Calculations on a Nb–H defect pair (Nb_Hf–H_i) in monoclinic HfO2 (space group P21/c) (charge +1, spin 1/2, about C1 symmetry, nucleus: Hf with 7 O at 2.04 to 2.24 Å, 3.38 Å from the atom with the most spin) with r²SCAN on HSE06 geometries yield a ∫(ρ↑ − ρ↓) dV over the atom's Voronoi cell of 0.008 electrons.
With HSE06, we obtain for a F–Mg defect pair (F_C–Mg_Si) in 4H-SiC (4H polytype, charge 0, spin 1/2, on the hexagonal site of C and the quasi-cubic site of Si, about C1 symmetry, nucleus: Si with 4 C at 1.88 to 1.89 Å, 2.92 Å from the atom with the most spin) (remark: this charge is never the stable one) a ∫(ρ↑ − ρ↓) dV over the atom's Voronoi cell of 0.022 electrons, a PAW-sphere s spin population of the atom of 0.004 electrons, a spin-up minus spin-down p occupation in the atom's PAW sphere of 0.006 electrons and a d-projected spin magnetization within the atom's PAW sphere of 0.004 electrons.